Calculated properties

crystal	symmetry	case	theory	result
VMo₃	#225	-	optB86b-vdW	calculated band gap 0.00 eV
AgCd₂InSe₄	#8	-	M11	calculated smallest direct gap 5.233 eV
GaTaO4	P1	-	PET-MAD-S 1.6+D3(BJ) (machine-learned potential)	volume 12.5 Å³ per atom
PbSrZr₂O₆	#123	at a pressure of 6 GPa	PBEsol0	calculated band gap 5.09 eV